r2SCAN meta-GGA gives LiLaS2 [P21/c] a mean Bader charge (Li) of 0.88 e, a mean Bader charge (La) of 1.94 e and a mean Bader charge (S) of -1.41 e.
r2SCAN meta-GGA gives C5 Ir3 Sr4 [C2/m, no. 12] a mean Bader basin volume (Sr) of 18.9 Å³, a mean Bader basin volume (Ir) of 26.2 Å³ and a mean Bader basin volume (C) of 15.0 Å³.
r2SCAN meta-GGA predicts that Mg2MnPt3 [Cmmm] has a formation energy of -0.8 eV per atom.
r2SCAN+rVV10 shifted to the HSE06 gap predicts that C11H10N2 [P-1, no. 2] has a refractive index at 589 nm (at 25° from a) of 1.53, a refractive index at 589 nm (at 33° from c) of 1.95 and a refractive index at 589 nm (at 35° from b) of 2.10.
r2SCAN meta-GGA predicts that C2 Nd1 Ni1 [Amm2, no. 38] has a permittivity at 633 nm (ε1) of 4.5 and a permittivity at 633 nm (ε2) of 13.
r2SCAN+U gives Cr1 Mg1 O6 Si2 [Pbca, no. 61] a magnetic moment of 0.0 μB per atom.
r2SCAN meta-GGA gives Au2 Ge1 La1 Zn1 [I-4m2, no. 119] a width of hyperbolic range of 0.00 eV and a mean interband ε2 from 800 to 2500 nm of 33.
r2SCAN+U predicts that Mn5 O16 Pb3 V2 [P-3m1, no. 164] has an other spins edge below the valence band top of 1.40 eV and an other spins edge above the conduction band bottom of 0.65 eV.
r2SCAN meta-GGA gives Cu8 O7 [I-4m2, no. 119] (remark: metallic, and in good metals electrons carry most of the heat) a bulk over shear modulus of 5.93, a longitudinal sound speed of 5.22 km/s, a transverse sound speed of 1.94 km/s, a mean sound speed of 2.20 km/s, a Debye temperature of 293 K and a minimum lattice thermal conductivity of 1.0 W/(m K).
r2SCAN meta-GGA predicts that Fe4 Ir15 Mn1 [P4/mmm, no. 123] has a magnetic moment of 0.0 μB per atom.
r2SCAN + spin-orbit coupling predicts that Mn6Sn2CN [P4/mmm] has a magnetic anisotropy constant of 0.41 MJ/m³ and a magnetic anisotropy energy of 0.059 meV per magnetic atom.
r2SCAN meta-GGA predicts that Ni5 Pt1 [P4/mmm, no. 123] has an interband ε2 (0.5 eV) of 54, an interband ε2 (0.75 eV) of 36, an interband ε2 (1 eV) of 35, an interband ε2 (1.25 eV) of 37, an interband ε2 (1.5 eV) of 32 and an interband ε2 (2 eV) of 19.
r2SCAN meta-GGA gives Au1 C2 P1 Zr4 [P-6m2, no. 187] a calculated band gap with spin-orbit coupling of 0.00 eV.
r2SCAN+rVV10 predicts that Sc2 Te6 Tl3 Y1 [C2/m, no. 12] has a field gradient Vzz (Y) of -0.44 ×10²¹ V/m², a field gradient's asymmetry (Y) of 0.39, a field gradient Vzz (Sc) of -0.47 ×10²¹ V/m², a field gradient's asymmetry (Sc) of 0.44, a quadrupole coupling size (Sc) of 2.48 MHz and a highest NQR line (Sc) of 0.521 MHz.
r2SCAN + spin-orbit coupling predicts that C6H4Cl2N2O [C2/c, no. 15] has a valence spin splitting of 0.00 meV, a valence spin splitting coefficient α of 0.00 eV Å, a conduction spin splitting of 0.00 meV and a conduction spin splitting coefficient α of 0.00 eV Å.
r2SCAN meta-GGA gives Pd1 S8 V4 [I-4m2, no. 119] a formation energy of -1.0 eV per atom.